RPBE ΔSCF on r2SCAN+rVV10 geometries predicts that a surface Co atom (bonded to 9 Co, and to C of the adsorbate; 0.1 Å above the adsorbate-free surface's top heavy atom; one of 3 alike) beside the adsorbed product of the step Mo(CO)6 → Mo(CO)5* + CO* on clean Co(0001) (coverage 1.19 per nm²) (remark: its lab check passed, but had no case like this; the product may have lower forms; about the mean of a spin-split line) has a XPS chemical shift of Co 2p3/2 from the substrate component of -0.15 eV.